Simulation summary

LiInI (lithium indium iodide) [C2/m, monoclinic] | r2SCAN+rVV10 | formation energy: -0.8 eV/atom
KGeH3 [R3m] | r2SCAN+rVV10 | volume: 18 Å³/atom
ZrH (zirconium hydride) [P4/nmm, tetragonal] | r2SCAN | calculated band gap: 0.0 eV
Sc3GaN (scandium gallium nitride) [Pm-3m, cubic] | r2SCAN | density: 4.35 g/cm³ | energy above competing phases: -83 meV/atom | cohesive energy: 5.23 eV/atom | states at Fermi level: 0.44 per eV per atom